[r2SCAN on r2SCAN+rVV10 geometries] α-cristobalite SiO₂(101) slab terminated by 2.4 Me3SiO and 2.4 OH groups per nm² of surface, intact adsorbed pyridine, adsorbed at a surface density of 0.61 × 10¹⁴ per cm² (remark: one of several forms of this termination): ΔE_vac relative to the adsorbate-free surface = -0.54 eV
[r2SCAN on r2SCAN+rVV10 geometries] hydroxylated m-HfO₂(-111) with terminal and bridging OH coverages of 2.3 and 2.3 nm⁻², adsorbed product of the step (O)2Hf(NMe2)2* + H2O → (O)2Hf(NMe2)(OH)* + HNMe2 (earlier: Hf(NMe2)4 binds at O-H and loses NMe2 as HNMe2, then the grafted group loses NMe2 as HNMe2 to another O-H), adsorbed at a surface density of 0.76 × 10¹⁴ per cm² (remark: the product may have lower forms): ΔE_vac relative to the adsorbate-free surface = -0.36 eV
[r2SCAN on r2SCAN+rVV10 geometries] bare Si(100) in the p(2×2) buckled-dimer reconstruction, intact adsorbed SiMe3(NMe2), adsorbed at a surface density of 0.85 × 10¹⁴ per cm²: ΔE_vac relative to the adsorbate-free surface = -1.42 eV
[r2SCAN on r2SCAN+rVV10 geometries] 4H-SiC(0001) surface with each topmost Si atom capped by one H atom, reacted N2O (split into N2 (with no bond to the surface) and OH (with H from the slab, on Si)), adsorbed at a surface density of 1.02 × 10¹⁴ per cm² (remark: other products may be lower): ΔE_vac relative to the adsorbate-free surface = -0.22 eV
[r2SCAN on r2SCAN+rVV10 geometries] NH₂/NH-terminated a-Si₃N₄ (4.3 NH₂ nm⁻², 4.3 NH nm⁻²), reacted SiF4 (split into F3Si (on N) and F (on Si)), adsorbed at a surface density of 0.86 × 10¹⁴ per cm² (remark: one small patch, and a learned potential made the glass; the surface is metastable, as it has a lower form; other products may be lower): ΔE_vac relative to the adsorbate-free surface = 0.93 eV
[r2SCAN on r2SCAN+rVV10 geometries] clean (-111)-oriented monoclinic ZrO₂ surface, reacted HCOOH (split into CHO2 (on Zr) and H (on O)), adsorbed at a surface density of 0.75 × 10¹⁴ per cm² (remark: other products may be lower): ΔE_vac relative to the adsorbate-free surface = -0.23 eV
[r2SCAN on r2SCAN+rVV10 geometries] pristine (0001) facet of hexagonal-phase La₂O₃, reacted MeOH (split into CH3O (on La) and H (on La and O)), adsorbed at a surface density of 0.83 × 10¹⁴ per cm² (remark: other products may be lower): ΔE_vac relative to the adsorbate-free surface = -0.10 eV
[r2SCAN on r2SCAN+rVV10 geometries] bare, unpassivated amorphous InGaZnO₄, intact adsorbed N2O, adsorbed at a surface density of 0.86 × 10¹⁴ per cm² (remark: one small patch, and a learned potential made the glass): ΔE_vac relative to the adsorbate-free surface = -0.52 eV